DFT results

1. KBiHf2O6 [P4/mmm]: PBEsol mean electron effective mass 0.43 electron masses
2. BaSrHf2O6 [P4/mmm]: rev-vdW-DF2 mean electron effective mass 0.48 electron masses
3. beta-GaSe [P63/mmc], -2.4% biaxial strain in the (0001) plane: PBE+D3(BJ) mean electron effective mass 0.35 electron masses [lab value: unstrained GaSe (hexagonal, P63/mmc): electron mass = 0.5 m_e (in the basal plane)]
4. InB2P3 [R3], (11-20) plane strained biaxially by +2%: PBE+D3 mean electron effective mass 0.40 electron masses
5. In4TeSe2S [P3m1]: PBE+D3(BJ) (remark: doubtful: the gap is so narrow that the bands may be inverted) mean electron effective mass 0.05 electron masses
6. HfSn3O8 [Immm]: PBE mean electron effective mass 0.26 electron masses
7. W2MoO9 [Cmmm], [010] axis strained uniaxially by -1.2%: PBEsol (remark: doubtful: the gap is so narrow that the bands may be inverted) mean electron effective mass 0.22 electron masses
8. K2PtC2 [P-3m1], +2% biaxial strain in the (0001) plane, other dimensions held: PBE mean electron effective mass 0.26 electron masses
9. PbAl2ZrO6 [R32]: PBEsol mean electron effective mass 1.29 electron masses
10. GeSiO4 [Cmmm], +2% biaxial strain in the (001) plane: mBJ mean electron effective mass 0.39 electron masses
11. HfZr3O8 [Cmmm], with the lattice vectors of HfSn3O8: r2SCAN (remark: doubtful) mean electron effective mass 0.81 electron masses
12. HfSeS [P-3m1], (0001) plane strained biaxially by +1.5%: LDA (VWN) (remark: doubtful: the gap is so narrow that the bands may be inverted) mean electron effective mass 0.51 electron masses
13. Ge2ZrTiO6 [Pmm2]: r2SCAN mean electron effective mass 0.44 electron masses
14. BaCaAsI [Pmm2]: r2SCAN mean electron effective mass 0.36 electron masses
15. BiScSeTe2 [R3m]: LDA (remark: doubtful: the gap is so narrow that the bands may be inverted) mean electron effective mass 0.63 electron masses
16. PbFCl-type SrFCl, [100] axis strained uniaxially by +1.5%: LDA mean electron effective mass 0.55 electron masses